Calculated properties

HSE06 predicts that a (010) slab of Ti₂ZrO₆ in Cm (Ti2ZrO6 termination above Ti2ZrO6, from the bulk band edges) has an electron affinity of 3.1 eV.